{"formula": "oxidative addition of SiH2Cl2 to Rh(hfac)(CO)2 in the gas phase, giving Rh(SiH2Cl)(hfac)Cl(CO)2", "case": "hfac: hexafluoroacetylacetonate", "xc": "transition-state theory with Eckart tunneling on ωB97M-V//ωB97X-D3(BJ)", "remark": "this method missed its lab check on rates; may be far slower at low pressure", "log10 k at 100 °C (high-pressure limit, k in cm³ molecule⁻¹ s⁻¹)": -28.5, "log10 k at 200 °C (high-pressure limit, k in cm³ molecule⁻¹ s⁻¹)": -25.7, "log10 k at 300 °C (high-pressure limit, k in cm³ molecule⁻¹ s⁻¹)": -23.9, "log10 k at 400 °C (high-pressure limit, k in cm³ molecule⁻¹ s⁻¹)": -22.6}
{"formula": "gallium zinc oxide (amorphous, 1 Ga per 5 Zn)", "case": "O atom (of those within 4 Å) whose 1s level changes most at interstitial H (charge -1)", "xc": "LAK on r2SCAN geometries", "remark": "such values missed their lab check; a learned potential made the glass; some sites include a lasting rearrangement of the glass; most sites probably have a lower form", "mean absolute nuclear quadrupole coupling constant C_Q of oxygen-17 across 27 sites [MHz]": 3.03, "lowest absolute value of C_Q(¹⁷O) across 27 sites [MHz]": 1.12, "greatest magnitude of C_Q = e²qQ/h for ¹⁷O among 27 sites [MHz]": 5.29, "1σ spread in the magnitude of C_Q(¹⁷O) across 27 sites [MHz]": 1.12, "¹⁷O C_Q magnitude (mean of the 7 sites with 1 Ga and 3 Zn neighbors) [MHz]": 2.56, "average of abs(C_Q) for oxygen-17 over the 6 sites where it is bound to 3 Zn [MHz]": 3.80}
{"formula": "(-111)-oriented hydroxylated monoclinic HfO2 with 2.3 terminal and 2.3 bridging OH per nm², after 3.1 per nm² of its OH were swapped for Cl", "case": "one impact of a neutral 25 eV Ar atom, θ = 0°, aim point 0.1 Å from the topmost Hf atom, impact parameters 1.87 Å to O at the top and 0.10 Å to Hf at 1.0 Å below the top, T = 0 K, depth positive below the host's topmost atom and negative above", "xc": "r2SCAN molecular dynamics", "remark": "the total energy wasn't well conserved; one trajectory, not a mean", "substrate kinetic energy E_k at 519.5 fs [eV]": 3.98}
{"formula": "hydroxylated wurtzite ZnO(0001) surface with 5.6 OH per nm² in bridge sites", "case": "C atom (in C2H5O; bonded to 2 H, O and C) of the adsorbed product of the step OH* + EtOH → OEt* + H2O, coverage 0.92 × 10¹⁴ cm⁻²", "xc": "r2SCAN ΔSCF on r2SCAN+rVV10 geometries", "remark": "not checked against measurements; the slab has an unscreened polarization field; the product may have lower forms", "shift in C 1s binding energy relative to C bonded to 2 H, O and C in gas-phase ethanol [eV]": -2.44, "initial-state part of the C 1s shift (relative to C bonded to 2 H, O and C in gaseous EtOH) [eV]": -0.80, "final-state (screening) part of the C 1s shift (relative to C bonded to 2 H, O and C in gaseous EtOH) [eV]": -1.64}
{"formula": "interstitial carbon near the 4H-SiC(0001)/Al2O3 interface", "case": "3.6 Å into the 4H-SiC from interface 2, the C face, (000-1), of 4H-SiC against Al2O3, bonded to 1 C + 3 Si at charge +2, bonded to 1 C + 3 Si at charge -2", "xc": "HISS", "remark": "one site in one model; a metastable level in HSE06; includes a wider rearrangement of the stack; not converged with the cell's size; the same calculation in HSE06 missed its lab check", "thermodynamic charge-state transition energy (+2/+1) measured from the valence band top of 4H-SiC [eV]": 1.56, "thermodynamic charge-state transition energy (+1/0) measured from the valence band top of 4H-SiC [eV]": 1.11}
{"formula": "Ni2Si", "sg": "Pnma, No. 62", "case": "Mn_Si", "xc": "DFT (r2SCAN)", "Mn Bader charge [e]": 0.71, "magnetic moment on the Mn atom [μB]": 3.67, "defect relaxation volume [Å3]": 2.9, "closest Mn-Ni contact [Å]": 2.39, "closest Mn-Si contact [Å]": 2.95}
{"formula": "Cu", "sg": "Fm-3m, No. 225", "case": "interstitial C paired with V substituting for Cu, 108-site supercell, pair separation 4.06 Å, 1 common host neighbor, C coordinated by 6 Cu", "xc": "DFT (r2SCAN)", "magnetic moment on the V atom [μB]": 2.04, "magnetic moment on the C atom [μB]": 0.00}
{"formula": "MgO", "sg": "Fm-3m, No. 225", "case": "Na_Mg-Na_Mg complex, charge -1, spin 1/2, about C2v symmetry, nucleus: O with 6 Mg at 2.11 to 2.19 Å, 2.64 Å from the atom with the most spin", "xc": "r2SCAN on HSE06 geometries", "remark": "HSE06, which gave the structure, may spread the hole too far; in a test radical the isotropic part was over 25% off the all-electron value", "isotropic part of the ¹⁷O hyperfine tensor [MHz]": -26.8, "uniaxial hyperfine constant b of the oxygen-17 nucleus (A∥ = a + 2b) [MHz]": -28.5}
{"formula": "Al,H-codoped polar orthorhombic HfO2 (Pca2₁) with Al on 6.25% of cation sites and H on 3.12% of anion sites", "case": "σ = 0, single SQS configuration, Hf30Al2O62H2", "xc": "DFT (LDA)", "average clamped static dielectric constant": 21.4, "long-axis (a) static dielectric constant, strain-clamped": 18.5, "static dielectric constant along b at fixed strain": 23.5, "static k value along the polar c axis at fixed strain": 22.2}
{"formula": "BN", "sg": "F-43m", "case": "Mg on B's site, in its lowest form at each charge", "xc": "HSEsol", "remark": "not checked against measurements", "elastic dipole P at charge -1, Fermi level at the valence band maximum, with P_ij = P δ_ij (positive for expansion of the host) [eV]": 25.6}
{"formula": "vapor-phase conversion of RhCl3 into RhH(SH)Cl3 via H2S oxidative addition", "xc": "PW6B95-D3(BJ)//ωB97X-D3(BJ)", "remark": "the same calculation in ωB97M-V missed its lab check on activation energies; a ground state's spin is unsure", "ΔH‡(298 K) relative to separated reactants on the triplet surface [kJ mol⁻¹]": 2.9}
{"formula": "CO2(ads) → CO(ads) + O(ads) on the Ir(100) surface", "xc": "rev-vdW-DF2", "remark": "this method missed its lab check", "energy barrier for the surface reaction from the adsorbed initial state [eV]": 0.09, "transition-state energy referenced to the vapor-phase reactant [eV]": -0.21}
{"formula": "c-Si", "case": "B_Si-S_Si complex, net magnetization 0 μB (q = +1), 1 μB (q = 0)", "xc": "DD-r2SCAN", "mass-weighted structural difference ΔQ = (Σ m_i ΔR_i²)^½ between charge states +1 and 0 [amu^½ Å]": 0.66, "maximum atomic displacement between charge states +1 and 0 [Å]": 0.05}
{"formula": "CuAu-I ordered InGaAs2", "sg": "P-4m2", "case": "Sb on Ga's site, an ordered alloy, in its lowest form at each charge", "xc": "hybrid DFT (HSE06)", "remark": "a charge isn't stable at this strain; not checked against measurements", "(+2/+1) charge transition level above the VBM at +2% biaxial strain in the (001) plane [eV]": 0.504}
{"formula": "ZrSiO4", "sg": "I41/amd", "case": "P on Si's site, charge 0, spin 1/2, about Cs symmetry, nucleus: O with 1 Si at 1.61 Å and 2 Zr at 2.19 Å, 2.19 Å from the atom with the most spin", "xc": "DD-PBE0 on HSE06 geometries", "remark": "this charge is never the stable one; the sign means little, as η is near 1", "¹⁷O quadrupolar coupling constant C_Q [MHz]": -2.74}
{"formula": "OH-terminated amorphous SiO2 (4.1 OH nm⁻²)", "case": "band of the symmetric Mo-Cl stretch of Cl bonded to Mo (one mode per cell) at the reacting site after the step O-H* + O-MoOCl3* → (O)2MoOCl2* + HCl (earlier: MoOCl4 binds at O-H and loses Cl as HCl), 1.5 nm² supercell", "xc": "DFT-PBEsol", "remark": "such values missed their lab check in r2SCAN+rVV10; one small patch, and a learned potential made the glass; another conformer than in r2SCAN+rVV10; the product may have lower forms; less sure, as it couples to atoms that were held", "harmonic frequency [cm-1]": 396}
{"formula": "thermal ALD of Mo on Mo(110) from MoCp2Cl2, then HCHO", "case": "doses: 10 Pa for 2 s then 100 Pa for 10 s, with 5 s purges", "xc": "a mean-field microkinetic model on r2SCAN+rVV10//rev-vdW-DF2 (worse than guessing on published processes)", "remark": "this model missed its lab check; the precursor already loosens a ligand as it lands; the model has no sink for the precursor's carbon, so any that stays limits growth; saturation is unsure, as dense layers rebuild the surface; no growth of Mo, with solid C favoured; that may be false, as this functional puts deposition too far uphill", "net growth per cycle (GPC) of Mo at 100 °C [atoms/nm²]": 0.00, "net growth per cycle (GPC) of Mo at 200 °C [atoms/nm²]": 0.00}
{"formula": "reaction SiH3* → SiH2* + H* on Si-terminated IrSi(011) (axes b < a < c) precovered with 15.3 Si per nm²", "case": "1.57 nm² surface supercell", "xc": "RPBE//rev-vdW-DF2", "remark": "the surface itself rearranges; the layer is metastable", "activation energy of the reverse reaction from the separately adsorbed products [eV]": 1.40}
{"formula": "Sr/Mo-codoped ZrO2 in the antipolar Pbca phase, 6.25 cation% Sr and 6.25 cation% Mo", "case": "σ = 0, single SQS configuration, Zr28Sr2Mo2O64", "xc": "r2SCAN+rVV10", "average Bader charge of Sr [e]": 1.59, "average Bader charge of Zr [e]": 2.68, "average Bader charge of Mo [e]": 2.85, "average Bader charge of O [e]": -1.31}
{"formula": "indium gallium oxide (amorphous, 3 In per 1 Ga)", "case": "O atom (bonded to 2 In and 1 Ga; 2.97 Å from the defect) at interstitial H (charge -1; as H on metal; nearest metals In at 1.7 Å, In at 2.1 Å, In at 2.9 Å, Ga at 3.0 Å and In at 3.6 Å)", "xc": "LAK on r2SCAN geometries", "remark": "such values missed their lab check; a learned potential made the glass; usually not the lowest form at this charge; includes a lasting rearrangement of the glass", "¹⁷O C_Q [MHz]": 4.90}
{"formula": "amorphous In-Ga oxide (In:Ga = 1:1)", "case": "H atom (neighbours Ga at 1.65 Å (which has 4 O), In at 2.12 Å (4 O); nearest O at 2.45 and 2.53 Å) at an O vacancy holding one H (charge +1; as H on metal; the missing O was bonded to 1 In and 2 Ga; nearest metals Ga at 1.9 Å, In at 2.2 Å, Ga at 2.4 Å, Ga at 2.9 Å and Ga at 3.5 Å)", "xc": "HSE06 on r2SCAN geometries", "remark": "such values missed their lab check, which had only other elements; a learned potential made the glass", "²H quadrupole coupling constant C_Q [MHz]": 0.071, "electric-field-gradient (EFG) asymmetry η": 0.02}
{"formula": "gallium zinc oxide (amorphous, 5 Ga per 1 Zn)", "case": "O atom (neighbours Ga at 1.78 Å (which has 4 O), Ga at 1.79 Å (5 O); 2.93 Å from the defect) at an O vacancy (charge 0; the missing O was bonded to 3 Ga; nearest metals Ga at 1.4 Å, Ga at 1.5 Å, Ga at 2.1 Å, Ga at 3.2 Å and Ga at 3.3 Å), 1 eV broadening applied, energy calibrant: measured ZnO peak", "xc": "r2SCAN with a full core hole", "remark": "not checked against measurements; a learned potential made the glass", "X-ray absorption cross-section σ at O K-edge peak 1 of 3 [Mb]": 0.93, "maximum cross-section σ_max of O K-edge absorption peak 2 of 3 [Mb]": 0.79, "O K-edge NEXAFS cross section at the 3rd of 3 maxima [Mb]": 0.43}
{"formula": "(0001)-oriented hexagonal La2O3 with a hydroxylated surface (OH coverage: 10.0 nm⁻²)", "case": "band of the O-H stretch of weakly hydrogen-bonded OH bonded to Hf and two La (one mode per cell) at the reacting site after the step O-HfCl3* + H2O → O-HfCl2(OH)* + HCl (earlier: HfCl4 binds at O-H and loses Cl as HCl), 1.2 nm² supercell", "xc": "r2SCAN+rVV10", "remark": "such values missed their lab check in r2SCAN+rVV10; one of several forms of this termination; the product may have lower forms", "harmonic frequency [cm-1]": 3710, "harmonic wavenumber ν̃ of the deuterated analogue (D instead of H) [cm-1]": 2699}
{"formula": "elementary step Si3H8* → SiH3SiHSiH3* + H* on the Si termination of TaSi2(10-12) at 7.9 nm⁻² Br precoverage", "case": "1.53 nm² surface supercell", "xc": "RPBE//rev-vdW-DF2", "remark": "not checked against measurements; the surface itself rearranges; an adsorbed state may be short-lived; it may split as it lands; the layer has a lower arrangement that the search missed; may include a further rebuilding of the surface", "Δ_rE for separately adsorbed species [eV]": 1.47}
{"formula": "HfO2:(Y,V) in the polar Pca2₁ phase, on 6.25% and 6.25% of cation sites respectively", "case": "no applied stress, one quasirandom Hf28Y2V2O64 supercell, single-domain homogeneous reversal, Pbcm-mediated, O crossing from one side of the cation planes to the other", "xc": "DFT-PBEsol", "remark": "not checked against measurements", "ferroelectric switching barrier [meV per formula unit]": 135.8, "end-point energy difference of the switching path (final minus initial) at fixed dopant arrangement [meV per formula unit]": 6.8, "½ΔP on switching, c-axis component [μC/cm²]": 73.4}
{"formula": "HfO4Zr", "sg": "Pc, No. 7", "case": "Cr_Hf, polar orthorhombic phase, Hf and Zr in alternate (001) planes, charge +1, spin 1/2, about C1 symmetry, nucleus: Cr with 6 O at 1.61 to 2.13 Å, part of the defect and with the most spin", "xc": "PBEsol on HSE06 geometries", "remark": "transition-metal guests' couplings missed their lab check; may be spin-contaminated; the orbital term is left out, and may be large", "Fermi contact hyperfine coupling of ⁵³Cr [MHz]": 25.9, "anisotropic hyperfine constant b of ⁵³Cr (A∥ = a + 2b) [MHz]": 25.7}
{"formula": "Pt on Ti's site in amorphous Ti35Al15N50", "case": "mean over sites", "xc": "DFT (r2SCAN)", "remark": "not checked against measurements; a learned potential made the glass; sites were chosen for an easy hop of the host's atom", "migration barrier into a neighboring Ti vacancy [eV]": 1.18}
{"formula": "insertion SiH3N(CH3)2(g) + SiHCl(g) → CH3N(CH3)SiH2SiH2Cl(g)", "xc": "PBE0-D3(BJ)//ωB97X-D3(BJ)", "remark": "the same calculation in ωB97M-V missed its lab check on activation energies", "enthalpy barrier at 298 K with respect to the free reactants on the singlet potential energy surface [kJ mol⁻¹]": -53.6}
{"formula": "adsorbed F atom on suspended monolayer GeSe with the puckered, black-phosphorus-like structure", "xc": "hybrid DFT (HSE06)", "remark": "one charge is never the lowest in HSE06 (negative U); such values missed their lab check", "(+/0) CTL above the VBM [eV]": 0.87, "(+/0) CTL below the CBM [eV]": 1.04, "CTL (+1/0) w.r.t. vacuum [eV]": -4.25, "(0/-) CTL above the VBM [eV]": 0.54, "(0/-) CTL below the CBM [eV]": 1.37, "CTL (0/-1) w.r.t. vacuum [eV]": -4.58}
{"formula": "AlCTi2", "sg": "P6_3/mmc, No. 194", "case": "V_Al–N complex", "xc": "PBEsol on rescaled r2SCAN geometries", "remark": "not checked against measurements", "log10 of the vacancy concentration per host atom required to trap 50% of the N at 100 °C": -3.0, "log10 of the vacancy concentration per host atom required to trap 50% of the N at 400 °C": -2.2, "log10 of the vacancy concentration per host atom required to trap 50% of the N at 800 °C": -1.9}
{"formula": "HfO4Si", "sg": "I4_1/amd, No. 141", "case": "F_O-Si_Hf complex, most favourable atomic arrangement for each defect charge", "xc": "hybrid DFT (HSE06)", "remark": "the supercell may bias an open shell's anisotropy; not checked against measurements", "(+1/0) charge transition level above the VBM at -1.5% hydrostatic volume change [eV]": 4.775, "(+1/0) charge transition level above the VBM at +1.5% hydrostatic volume change [eV]": 4.412, "(+1/0) charge transition level above the VBM at +2% biaxial strain in the (001) plane [eV]": 3.871, "Fermi level above E_V at which the stable charge state changes between +1 and 0, for the lowest-energy defect orientation at -1% strain under uniaxial stress along [100] [eV]": 4.773, "Fermi level above E_V at which the stable charge state changes between +1 and 0, for the lowest-energy defect orientation at +1% strain under uniaxial stress along [100] [eV]": 4.495}
{"formula": "indium zinc oxide (amorphous, 1 In per 2 Zn)", "case": "In atom (bonded to 4 O and 1 H; to 5 O without the defect; 1.84 Å from the defect) at an O vacancy holding two H (charge 0; as two H on metals; the missing O was bonded to 2 In and 1 Zn; nearest metals Zn at 1.8 Å, In at 1.9 Å, In at 2.4 Å, In at 3.1 Å and Zn at 3.6 Å)", "xc": "LAK on r2SCAN geometries", "remark": "such values missed their lab check, which had only other elements; a learned potential made the glass", "¹¹⁵In quadrupole coupling C_Q (eQV_zz/h) [MHz]": -199}